Simulation summary

Compound	Symmetry	Case	Method	Remark	Result
NNb2	P-31m, no. 162	Si-on-Nb substitution	optB86b-vdW on r²SCAN geometries	not checked against measurements	heat of solution of silicon (references: bulk Si and bulk Nb) 2.64 eV
NH2/NH3-terminated AlN(0001) (3:1, one adsorbate on each top Al atom)	-	F atom (bonded to Al of the surface; accepting an H bond from N) of reacted XeF2 (split into Xe (with no bond to the surface), F (with no bond to the surface) and F (on Al)), adsorption density 1.00 nm⁻²	r²SCAN+rVV10	the slab has an unscreened polarization field; other products may be lower	bond length between adsorbate F and surface Al 1.71 Å; acceptor···H separation in the H bond accepted from N–H 2.01 Å; vertical offset Δz from the highest non-H atom of the pre-adsorption surface -0.2 Å